According to DFT-r2SCAN, Mg-site Pd in rock salt magnesium oxide (net charge +2 e) has a Pd self-force constant (same in all directions) of 38.7 eV/Å².